Calculated properties

[r2SCAN meta-GGA] Ta8Nb2Al (P-1): N(E_F) including spin-orbit coupling = 1.11 per eV per atom, E_coh (SOC) = 6.99 eV/atom